DFT results

[HSE06] Ti3N in P6322, No. 182, neutral Ar interstitial, 24 atoms per supercell (remark: doubtful: the average over energy may be far from the value at the Fermi level itself, and can even change the other way): density of states within about 0.4 eV of the Fermi energy = 0.407 states/eV per atom
[r2SCAN] MgMnAu14 in P4/mmm, No. 123, neutral Au-site vacancy (site 2 of 5), relative to the pure elements, supercell of 32 atoms: E_f = 0.39 eV